Simulation summary

Calculations on MnSn4 [I4/mmm, tetragonal] with r²SCAN+rVV10 yield a formation enthalpy of 0.01 eV atom⁻¹.

With hybrid DFT (HSE06), we obtain for Ba2ZnMoO6 [Fm-3m, cubic] a computed min. direct gap of 3.68 eV.

Calculations on ZrPt8 [I4/mmm] with DFT (r2SCAN) yield a bulk modulus of 254 GPa.

With the RPA on a second structure type (on r²SCAN's orbitals), we obtain for antifluorite Li2Te [Fm-3m] a relative energy of the rutile phase in the random-phase approximation of 127 meV per atom and an absolute RPA energy difference from the rutile structure of 127 meV per atom.

With DFT (r2SCAN), we obtain for Ba2SrWO6 [C2/m, monoclinic] a ρ of 6.73 g cm⁻³, a formation energy with respect to competing phases of -37 meV per atom and a cohesive energy Ec of 6.08 eV atom⁻¹.

Calculations on a (11-20) slab of Hf3Se4 [P63/m, hexagonal] with DFT (r2SCAN) yield an electron work function of 3.94 eV.

Calculations on Ba6Ni5O15 [R32] with r²SCAN+DMFT at 600 K yield a fractional character of one magnetic ion type at the poorer band-gap edge from DMFT of 0.00 %.

Calculations on Mg2Pt3Sn2 [R3m] with DFT (r2SCAN) yield a ρ of 11.21 g cm⁻³, a formation energy with respect to competing phases of 43 meV per atom, a cohesive energy Ec of 4.54 eV atom⁻¹ and a N(EF) of 0.37 per eV per atom.